formula & symmetry & system & theory & remark & result \\
\hline
the gas-phase ion-pair formation e⁻ + GeFI3 → GeI3⁺ + F⁻ + e⁻ & - & - & PBE0-D3(BJ)//ωB97X-D3(BJ) & not checked against measurements & thermodynamic threshold energy at 0 K 9.00 eV \\
B2 ruthenium aluminide & - & - & r²SCAN + Boltzmann transport with electron-phonon scattering & this method missed its lab check on Hall coefficients for a constant mean free path & ordinary Hall effect (OHE) coefficient at 295 K (weak field, negative for electrons) 1.34 ×10⁻¹⁰ m³/C; Hall mobility limited by electron-phonon scattering at T = 295 K 20 cm²/Vs \\
hexafluorobutadiene adsorbed on Si(100)-(2×1), with one NH2 and one H on each dimer, and every NH2 on the same side of the row & - & coverage 0.85 per nm², intact & r²SCAN+rVV10 & not checked against measurements; at best metastable, as a reacted form is lower in r2SCAN+rVV10 & adsorption energy (negative if bound) -0.43 eV \\
zinc-blende boron phosphide & - & Cr atom occupying a B lattice site & DD-RSH-CAM & this method missed its lab check on levels & E_ZPL (electron capture, initial charge +1) 1.26 eV \\
CH3C(CH2)(CH3)N/Mo(111) & - & - & optB88-vdW//rev-vdW-DF2 & the same calculation in rev-vdW-DF2 missed its lab check & formation energy (gas-phase references: CH4, NH3, H2) 1.80 eV \\
non-polar orthorhombic (Pbcn) HfO2 with La on 6.25% of the cation sites and Ta on 6.25% of the cation sites & - & stress-free, one quasi-random Hf28La2Ta2O64 cell & HSE06 on r²SCAN+rVV10 geometries & not checked against measurements & calculated bandgap energy (counting any defect levels) 5.79 eV \\
InGaZnO4 (amorphous, quench rate = 3 K/ps) & - & metal atom (of those within 4 Å) whose 1s level changes most at an O vacancy (charge +2) & HSE06 ΔSCF on r²SCAN geometries & not checked against measurements; a learned potential made the glass; without the cell's charged background, about 0.2 eV higher per unit of positive charge; some sites aren't minima in HSE06; some sites include a lasting rearrangement of the glass & average Ga 2p binding energy shift for 6 sites occupied by Ga, with respect to the Ga average in the defect-free film 0.44 eV; Ga 2p binding energy minus its mean value in the defect-free film (minimum over 6 Ga sites) -0.46 eV; Ga 2p BE shift vs. the defect-free film's Ga mean (highest of 6 sites occupied by Ga) 1.06 eV \\
wurtzite AlN & P63mc & Zn on Al's site next to interstitial H, in its lowest form at each charge & DFT-HSE06 & the pair may not be bound; not checked against measurements & defect level E(0/-2) − E_v, hydrostatic strain with ΔV/V₀ = -1.5% 4.056 eV; defect level E(0/-2) − E_v, hydrostatic strain with ΔV/V₀ = +1.5% 4.053 eV; defect level E(0/-2) − E_v, (001) biaxial strain of -2% 4.229 eV; defect level E(0/-2) − E_v, (001) biaxial strain of +2% 3.849 eV; (0/-2) charge transition level above the VBM at -1% strain under uniaxial stress along [100], most favorable defect orientation 4.092 eV; (0/-2) charge transition level above the VBM at +1% strain under uniaxial stress along [100], most favorable defect orientation 4.017 eV \\
gaseous Zr(MeCp)Et3 & - & - & PBE0-D3(BJ) & - & d_min(Zr-C), central atom to ligand 2.222 Å; longest Zr-C bond length, centre to ligand 2.518 Å; q_IAO of the central Zr 1.32 e; Bader charge of the central Zr atom 2.11 e \\
cubic iridium (Ir) & Fm-3m, cubic & antimony on an iridium site at a coherent twin boundary (CTB) on (111) & DFT-r2SCAN & - & Bader charge on Sb at the site closest to the fault plane 1.02 e; d_NN(Sb), site closest to fault plane 2.76 Å; antimony Bader net charge away from the fault (bulk-like site) 1.03 e; distance between Sb and its closest neighboring atom, far from the fault 2.75 Å; relaxation volume at a bulk-like site far from the fault plane 5.0 Å³ \\
H3O⁺-assisted hydrolysis of Si(OH)3–CH3 (a cluster mimicking low-k organosilica) at the Si–C bond in water & - & 3 further explicit waters, etchant at 1 mol/L, dissociative path & ωB97M-V/SMD//B3LYP-D4 & this method missed its lab check; no saddle was found, so a constrained structure stands in for it; probably too high, as the hydronium must stay beside the bond & ΔE‡_elec (separated reactants → TS2, Si–O bond formation) 99.2 kJ/mol \\
monoclinic ZrO2 & P21/c & C on O's site next to Si on Zr's site, charge +2, on the O site with 3 Zr at 2.05 to 2.16 Å, atom: Si with 4 O at 1.72 to 1.86 Å and 1 C at 1.85 Å, part of the defect & HSE06 ΔSCF on r²SCAN geometries & such values missed their lab check; the frozen core may make Si's shifts 10 to 20% too large & Si 2p BE shift referenced to the silicon-on-zirconium defect with charge 0 -0.35 eV \\
dissociation of gaseous GeF2(OH)2 into GeF2(OH) and OH & - & - & PBE0-D3(BJ)//ωB97X-D3(BJ) & not checked against measurements & bond dissociation energy at 0 K 4.26 eV \\
the reaction Al(C2H5)(CH3)* → Al(C2H5)* + CH3* on Al-terminated Al3Ta(110) & - & - & rev-vdW-DF2 & the saddle has no imaginary mode on a rigid slab & transition-state Al–C bond length for the bond being broken 3.40 Å; Q_ads^TS (Bader, net) -0.77 e; ΔZPE‡ (forward) 0.01 eV \\
vacancy-compensated Al-doped ZrO2 (monoclinic, P21/c) with 6.25% Al on cation sites and 1.56% vacancies on O sites & - & clamped to the polar phase's (001) plane at +2% biaxial strain, in its own lowest orientation, one quasi-random Zr30Al2O63 cell & r²SCAN+rVV10 & - & mean Bader charge on Al atoms 2.59 e; mean Bader charge on Zr atoms 2.68 e; mean Bader charge on O atoms -1.36 e \\
beta-silicon nitride & P63/m, hexagonal & vacancy–H complex (Va(Si)–H(i)), in its lowest form at each charge & DFT-HSE06 & not checked against measurements & formation enthalpy change ΔH_f of the defect (q = -3, E_F = E_VBM) at -1.5% hydrostatic volumetric strain 110 meV; formation enthalpy change ΔH_f of the defect (q = -3, E_F = E_VBM) at +1.5% hydrostatic volumetric strain -134 meV; strain-induced shift in formation energy under -2% in-plane biaxial strain on (001), q = -3, E_F = E_VBM 36 meV; strain-induced shift in formation energy under +2% in-plane biaxial strain on (001), q = -3, E_F = E_VBM -249 meV; ΔE_form (-1% strain, uniaxial stress ∥ [100], q = -3, E_F at VBM, most stable orientation) -42 meV; ΔE_form (+1% strain, uniaxial stress ∥ [100], q = -3, E_F at VBM, most stable orientation) -58 meV \\
the gas-phase dissociative ionization e⁻ + Hnacnac → CH3NC(CH3)CHC(CH3)NH⁺ (rearranged) + CH3 + 2 e⁻ & - & parent molecule: N,N'-dimethyl-2,4-pentanediimine (enamine) & B2GP-PLYP-D3(BJ)//ωB97X-D3(BJ) & this method's mean absolute error is over its lab check's limit & thermodynamic threshold energy at 0 K 7.75 eV \\
aqueous Si(OSiH3)2(OH)-NHSiH3 + H3PO4 reaction (Si–N cleavage, silicon oxynitride cluster model) & - & 3 further explicit waters, etchant at 1 mol/L, associative path & LC-ωPBE-D3(BJ)/SMD//B3LYP-D4 & this method missed its lab check; the change with temperature is unreliable; ωB97M-V's Si-N barriers are far below those from measured etch rates & common logarithm of the transition-state theory (TST) rate per bond per second in 1 molar etchant at 80 °C 5.6; common logarithm of the transition-state theory (TST) rate per bond per second in 1 molar etchant at 160 °C 5.0 \\
oxygen vacancy in TiN(001)/m-ZrO2(010)/TiN(001) stack with oxygen content raised by 5.5 atoms per nm² & - & 4.4 Å from the electrode's outer plane at interface 1, in the monoclinic ZrO2, at a site bonded to 4 Zr, 9.2×10¹³ per cm² & DFT-HSE06 & one site in one model; only metastable here & change in the electrode's Bader electron count caused by the defect 0.03; shortest distance across the vacancy, Zr-Zr 3.43 Å \\
Si-terminated fluorite CoSi2(111) / 4 atomic planes of bcc Ta(110) / Si-terminated fluorite CoSi2(111) junction & - & listed from the bottom up, matched at 5:8:5 surface cells, strained by up to 1%, each crystal's close-packed rows turned from the last one's by 25° then 25°, the two leads aligned & DFT-r2SCAN & this method missed its lab check; an idealized interface & adhesion energy W_ad between the Ta film and the top CoSi2 3.84 J/m^2 \\
2H-WS2:Ta (P63/mmc, [Ta] = 7.7×10²⁰ cm⁻³, 4.17% of W sites) & - & bulk layered crystal, periodic array of neutral dopants, at the undoped r2SCAN+rVV10 lattice, no spin-orbit coupling & LAK on r²SCAN+rVV10 geometries & not checked against measurements & calculated undoped band-gap energy E_g0 1.193 eV \\
the gas-phase dissociative electron attachment e⁻ + RuClBr2 → RuBr2 + Cl⁻ & - & - & r²SCAN-D4//ωB97X-D3(BJ) & not checked against measurements & thermodynamic threshold energy at 0 K -0.68 eV \\
amorphous In-Zn oxide (In:Zn = 5:1) & - & Zn atom (neighbours O at 1.98, 1.99, 2.09, 2.10 and 2.11 Å; nearest metal Zn at 2.86 Å; 4.25 Å from the defect) at an O vacancy holding two H (charge +1; as two H on metals; the missing O was bonded to 3 In; nearest metals In at 2.1 Å, In at 2.1 Å, In at 2.2 Å, Zn at 3.3 Å and Zn at 3.4 Å) & LAK on r²SCAN geometries & a learned potential made the glass; the structure isn't a minimum in HSE06; this form is never the stable one in HSE06 & s-projected atomic spin population (PAW sphere) -0.005 electrons; on-site p spin magnetisation within the PAW radius 0.000 electrons; on-site d spin population (PAW sphere) 0.033 electrons \\
magnesium-doped Hf0.5Zr0.5O2 in the polar Pca2_1 phase, Mg on 9.38% of cation sites with compensating V_O on 4.69% of O sites & - & stress-free, one quasi-random Zr15Hf14Mg3O61 cell, uniform polarization reversal through the tetragonal structure & HSE06 on r²SCAN+rVV10 geometries & not checked against measurements; the reversed state isn't stable & barrier to reach the tetragonal phase 8.6 meV per formula unit \\